LuGaO3 [R-3c] by HSE -> mass density 9.036 g cm⁻³, avg. NN distance rNN 2.002 Å, a-axis length 5.390 Å, c 12.83 Å, average nearest-neighbor distance around Lu (CN = 3) 2.161 Å [experiment: LuGaO3 (phase not stated): density 8.8 g/cm³]
Ga2Sc3AlN4P2 [Cm] by r²SCAN -> mass density 3.675 g cm⁻³, avg. NN distance rNN 2.051 Å, a-axis length 19.01 Å, lattice parameter b 3.589 Å, c 5.557 Å, β (conventional cell) 91.97 deg
CsIBrF [I4/mmm] by HSE -> mass density 4.020 g cm⁻³, avg. NN distance rNN 2.682 Å, a-axis length 6.211 Å, c 15.36 Å, average nearest-neighbor distance around I (CN = 2) 2.535 Å, average nearest-neighbor distance around Br (CN = 2) 2.566 Å
Ga2Al2PSbAs2 [Pm] by r²SCAN -> mass density 4.357 g cm⁻³, avg. NN distance rNN 2.445 Å, a-axis length 5.729 Å, lattice parameter b 4.059 Å, c 8.129 Å, β (conventional cell) 90.04 deg
Ti5Pt3 [Cmmm] by r²SCAN -> mass density 10.84 g cm⁻³, avg. NN distance rNN 2.736 Å, a-axis length 7.885 Å, lattice parameter b 8.219 Å, c 3.900 Å, average nearest-neighbor distance around Ti (CN = 12) 2.823 Å
CdCo3O4 [No. 221] by GGA-PBEsol (remark: not the ground state) -> mass density 7.119 g cm⁻³, avg. NN distance rNN 2.176 Å, a-axis length 4.351 Å, average nearest-neighbor distance around Cd (CN = 6) 2.176 Å, average nearest-neighbor distance around Co (CN = 6) 2.176 Å
TaWNb2Si4P4 [No. 107] by r²SCAN -> mass density 7.306 g cm⁻³, avg. NN distance rNN 2.541 Å, a-axis length 4.833 Å, c 15.31 Å, average nearest-neighbor distance around Ta (CN = 9) 2.624 Å, average nearest-neighbor distance around W (CN = 9) 2.614 Å
Sr6N2BiSb [No. 225] by r²SCAN -> mass density 5.186 g cm⁻³, avg. NN distance rNN 2.822 Å, a-axis length 10.43 Å, average nearest-neighbor distance around Bi (CN = 12) 3.686 Å, average nearest-neighbor distance around Sb (CN = 12) 3.686 Å